HfSnS2Se2, sheet, +0.5% uniaxial strain along a shortest lattice vector by r2SCAN -> calculated E_gap 0.15 eV